GaRu$_3$Ti$_4$ (space group P4/mmm, no. 123) by r2SCAN → electron occupation of the 4p subshell per gallium atom 2.5, E$_F$-referenced center of mass of the occupied Ga 4p partial DOS -3.55 eV
Au$_2$SnZn$_8$ (space group C2/m, no. 12) by r2SCAN → electron occupation of the 5p subshell per tin atom 3.2, E$_F$-referenced center of mass of the occupied Sn 5p partial DOS -3.32 eV
La2Pt3Ga5 (space group Ibam) by r2SCAN → electron occupation of the 4s subshell per gallium atom 1.1, E$_F$-referenced center of mass of the occupied Ga 4s partial DOS -6.73 eV, electron occupation of the 4p subshell per gallium atom 2.1, E$_F$-referenced center of mass of the occupied Ga 4p partial DOS -3.27 eV
Al$_3$BCa$_4$CrO$_{14}$Si (space group P1, no. 1) by r2SCAN+U → electron occupation of the 2p subshell per boron atom 1.0, band center ε_2p − E$_{VBM}$ of occupied B states -5.48 eV, electron occupation of the 2p subshell per oxygen atom 5.2, band center ε_2p − E$_{VBM}$ of occupied O states -3.55 eV
HSSeV (space group R3m, no. 160) by r2SCAN+rVV10 → electron occupation of the 3d subshell per vanadium atom 3.9, band center ε_3d − E$_{VBM}$ of occupied V states -2.86 eV, electron occupation of the 1s subshell per hydrogen atom 1.0, band center ε_1s − E$_{VBM}$ of occupied H states -6.24 eV, electron occupation of the 4p subshell per selenium atom 4.2, band center ε_4p − E$_{VBM}$ of occupied Se states -2.99 eV
LaGd(PO4)2 (space group I-4m2) by r2SCAN → electron occupation of the 5d subshell per lanthanum atom 1.1, band center ε_5d − E$_{VBM}$ of occupied La states -3.21 eV, electron occupation of the 4f subshell per lanthanum atom 0.2, band center ε_4f − E$_{VBM}$ of occupied La states -2.00 eV, electron occupation of the 5d subshell per gadolinium atom 1.1, band center ε_5d − E$_{VBM}$ of occupied Gd states -3.16 eV
Sc$_3$SiTe$_2$ (space group C2/m, no. 12) by r2SCAN → electron occupation of the 5p subshell per tellurium atom 4.7, E$_F$-referenced center of mass of the occupied Te 5p partial DOS -4.01 eV
C$_{15}$H$_{14}$BrNO (space group C2, no. 5) by r2SCAN+rVV10 → electron occupation of the 2p subshell per carbon atom 2.8, band center ε_2p − E$_{VBM}$ of occupied C states -4.79 eV, electron occupation of the 1s subshell per hydrogen atom 0.7, band center ε_1s − E$_{VBM}$ of occupied H states -5.67 eV, electron occupation of the 2p subshell per oxygen atom 4.7, band center ε_2p − E$_{VBM}$ of occupied O states -4.63 eV
As$_2$Pd$_6$Si (space group P$\bar{6}$2m, no. 189) by r2SCAN → electron occupation of the 4d subshell per palladium atom 9.2, E$_F$-referenced center of mass of the occupied Pd 4d partial DOS -3.63 eV, electron occupation of the 3p subshell per silicon atom 2.7, E$_F$-referenced center of mass of the occupied Si 3p partial DOS -5.06 eV, electron occupation of the 4s subshell per arsenic atom 1.7, E$_F$-referenced center of mass of the occupied As 4s partial DOS -11.85 eV
GaHo$_4$S$_9$Sb (space group Aea2, no. 41) by r2SCAN → electron occupation of the 5p subshell per antimony atom 2.4, electron occupation of the 3p subshell per sulfur atom 4.7, band center ε_3p − E$_{VBM}$ of occupied S states -2.08 eV
O$_6$SrWZr (space group P$\bar{3}$1c, no. 163) by r2SCAN → electron occupation of the 4d subshell per zirconium atom 1.7, band center ε_4d − E$_{VBM}$ of occupied Zr states -2.86 eV, electron occupation of the 5d subshell per tungsten atom 3.0, band center ε_5d − E$_{VBM}$ of occupied W states -3.95 eV, electron occupation of the 2p subshell per oxygen atom 4.9, band center ε_2p − E$_{VBM}$ of occupied O states -1.83 eV
Ge2B2O5 (space group P1) by r2SCAN → electron occupation of the 2p subshell per oxygen atom 4.9, band center ε_2p − E$_{VBM}$ of occupied O states -4.49 eV
Cu7Ag (space group P4/mmm) by r2SCAN → electron occupation of the 3d subshell per copper atom 9.8, E$_F$-referenced center of mass of the occupied Cu 3d partial DOS -2.89 eV, electron occupation of the 4d subshell per silver atom 9.8, E$_F$-referenced center of mass of the occupied Ag 4d partial DOS -5.51 eV
F$_5$ScSn (space group C2/c, no. 15) by r2SCAN → electron occupation of the 3d subshell per scandium atom 1.0, band center ε_3d − E$_{VBM}$ of occupied Sc states -4.49 eV, electron occupation of the 5s subshell per tin atom 1.7, band center ε_5s − E$_{VBM}$ of occupied Sn states -2.79 eV, electron occupation of the 5p subshell per tin atom 0.8, band center ε_5p − E$_{VBM}$ of occupied Sn states -3.55 eV
CrPd$_{15}$Zn$_4$ (space group P4/mmm, no. 123) by r2SCAN → electron occupation of the 3d subshell per chromium atom 4.8, E$_F$-referenced center of mass of the occupied Cr 3d partial DOS -1.85 eV, electron occupation of the 4d subshell per palladium atom 9.4, E$_F$-referenced center of mass of the occupied Pd 4d partial DOS -2.66 eV, electron occupation of the 3d subshell per zinc atom 10, E$_F$-referenced center of mass of the occupied Zn 3d partial DOS -7.00 eV
C15H19NO4 (space group P-1) by r2SCAN+rVV10 → electron occupation of the 2p subshell per carbon atom 2.7, band center ε_2p − E$_{VBM}$ of occupied C states -5.36 eV, electron occupation of the 1s subshell per hydrogen atom 0.7, band center ε_1s − E$_{VBM}$ of occupied H states -5.78 eV, electron occupation of the 2p subshell per oxygen atom 4.5, band center ε_2p − E$_{VBM}$ of occupied O states -4.72 eV
AgMnO$_6$Te (space group P$\bar{3}$1c, no. 163) by r2SCAN → electron occupation of the 4d subshell per silver atom 9.4, E$_F$-referenced center of mass of the occupied Ag 4d partial DOS -2.68 eV, electron occupation of the 3d subshell per manganese atom 4.8, E$_F$-referenced center of mass of the occupied Mn 3d partial DOS -3.65 eV, electron occupation of the 5s subshell per tellurium atom 0.7, E$_F$-referenced center of mass of the occupied Te 5s partial DOS -10.16 eV
AgCuF$_3$ (space group P2$_1$/c, no. 14) by r2SCAN+U → electron occupation of the 4d subshell per silver atom 9.9, band center ε_4d − E$_{VBM}$ of occupied Ag states -1.08 eV, electron occupation of the 3d subshell per copper atom 9.1, band center ε_3d − E$_{VBM}$ of occupied Cu states -3.79 eV, electron occupation of the 2p subshell per fluorine atom 5.7, band center ε_2p − E$_{VBM}$ of occupied F states -4.14 eV
La2ZnAl7 (space group P4mm) by r2SCAN → electron occupation of the 5d subshell per lanthanum atom 2.3, E$_F$-referenced center of mass of the occupied La 5d partial DOS -2.53 eV, electron occupation of the 4f subshell per lanthanum atom 0.2, E$_F$-referenced center of mass of the occupied La 4f partial DOS -1.45 eV, electron occupation of the 3d subshell per zinc atom 9.9, E$_F$-referenced center of mass of the occupied Zn 3d partial DOS -8.00 eV
Cl$_5$CsTl$_2$Zn (space group I4/mcm, no. 140) by r2SCAN+rVV10 → electron occupation of the 5p subshell per cesium atom 6.0, band center ε_5p − E$_{VBM}$ of occupied Cs states -6.47 eV, electron occupation of the 6s subshell per thallium atom 1.9, band center ε_6s − E$_{VBM}$ of occupied Tl states -3.05 eV, electron occupation of the 6p subshell per thallium atom 0.8, electron occupation of the 3d subshell per zinc atom 10
V$_2$O$_2$IBr (space group #25) by r2SCAN+U+rVV10 → electron occupation of the 3d subshell per vanadium atom 3.2, band center ε_3d − E$_{VBM}$ of occupied V states -2.78 eV, electron occupation of the 2p subshell per oxygen atom 5.0, band center ε_2p − E$_{VBM}$ of occupied O states -5.08 eV, electron occupation of the 5p subshell per iodine atom 5.3, band center ε_5p − E$_{VBM}$ of occupied I states -2.69 eV
cubic double perovskite Rb2KBiF6 by r2SCAN → electron occupation of the 4p subshell per rubidium atom 6.0, band center ε_4p − E$_{VBM}$ of occupied Rb states -9.67 eV, electron occupation of the 3p subshell per potassium atom 6.0, band center ε_3p − E$_{VBM}$ of occupied K states -10.62 eV, electron occupation of the 6s subshell per bismuth atom 1.8, band center ε_6s − E$_{VBM}$ of occupied Bi states -7.03 eV
CsCaTiCl6 (space group C2) by r2SCAN+U+rVV10 → electron occupation of the 5p subshell per cesium atom 6.0, band center ε_5p − E$_{VBM}$ of occupied Cs states -7.50 eV, electron occupation of the 3d subshell per titanium atom 2.4, band center ε_3d − E$_{VBM}$ of occupied Ti states -2.54 eV, electron occupation of the 3p subshell per chlorine atom 5.6, band center ε_3p − E$_{VBM}$ of occupied Cl states -2.94 eV
C12H13O9Rb (space group P-1) by r2SCAN+rVV10 → electron occupation of the 4p subshell per rubidium atom 6.0, band center ε_4p − E$_{VBM}$ of occupied Rb states -9.13 eV, electron occupation of the 1s subshell per hydrogen atom 0.6, band center ε_1s − E$_{VBM}$ of occupied H states -5.92 eV, electron occupation of the 2p subshell per carbon atom 2.5, band center ε_2p − E$_{VBM}$ of occupied C states -4.97 eV